DFT results

According to derived from the RPA on formation and cohesion (on r2SCAN's orbitals), HfBi in No. 63 has a RPA-calculated compound formation energy ΔEf per Bi of -0.55 eV.